Calculated properties

* AlNi (P3m1, No. 156), (11-20) surface, 5.4 Å film: PBEsol density of states within about 0.2 eV of the Fermi level 0.847 states/eV per atom
* SrPd2Bi2 (P-1): r2SCAN-L density of states within about 0.4 eV of the Fermi level 0.474 states/eV per atom
* Co4ZrMg (F-43m, No. 216), In_{Mg} center, 1 in 4: r2SCAN+rVV10 density of states within about 0.4 eV of the Fermi level 0.892 states/eV per atom, spin polarisation near the Fermi level -48.60 %, largest spin moment on one atom 1.700 μB
* CrB-type YSi: v2-sregTM density of states within about 0.2 eV of the Fermi level 0.515 states/eV per atom, mean Fermi velocity 4.359 10⁵ m/s
* delafossite GaCuO2 (R-3m, No. 166), Re_{Ga} center, 14.3% Re: PBEsol largest spin moment on one atom 1.268 μB
* 2H-CuYO2, Na_{Cu} center, 1 in 8: HSE06 computed widest gap near the Fermi level 3.869 eV, computed gap between filled and empty levels 3.869 eV [lab value: undoped CuYO2 (phase not stated): optical gap 3.5 eV]
* SnMgO2 (Ama2, No. 40): r2SCAN+rVV10 energy of formation -1.96 eV per atom
* Cu2Ni5La5 (C2/m, No. 12), Ca_{La} center (11-fold site), 1 in 15: HSE06 density of states within about 0.4 eV of the Fermi level 0.524 states/eV per atom
* ordered Mg4.75Cd0.25Au3 (P312, No. 149): BLYP (remark: doubtful) density of states within about 0.4 eV of the Fermi level 0.326 states/eV per atom
* Sc2AsPO6 (R3m, No. 160): WC energy of formation -2.48 eV per atom
* Pb6TeSe3Br4 (P1, No. 1): PET-MAD-S 1.6 (machine-learned potential) shear modulus (Hill average) 7.39 GPa, Young's modulus (Hill average) 18.68 GPa, highest zone-centre vibration of the computed cell 139.2 cm⁻¹, energy of mixing from Pb3Te2Br2 and Pb3Se2Br2 in the C2/m structure 4.919 meV/atom, Poisson's ratio (Hill average) 0.264, longitudinal speed of sound in a polycrystal 1.916 km/s
* SnTi3 (Pm-3m, No. 221): PBEsol density of states within about 0.4 eV of the Fermi level 1.469 states/eV per atom
* Zn6S3SeTe2 (Cm, No. 8), neutral V_{Zn} center (site 6 of 6), 24-atom cell, from the pure elements: r2SCAN (remark: doubtful) defect formation energy 2.85 eV
* Bi3Te2S (P-3m1), Al substituting for Bi (next to 3 S), 1 in 18: HISS+SOC computed widest gap near the Fermi level 0.238 eV, computed gap between filled and empty levels 0.238 eV
* Zn12Hg3S3As2Se10 (Cm, No. 8), middle pair: PET-OMat-S+D3(BJ) (machine-learned potential) interaction energy of the pair (negative for attraction) 0.172 eV
* Ca2C2At (C2/c, No. 15): SG4 (remark: doubtful: it includes the strain energy of another functional's geometry) energy of formation -0.44 eV per atom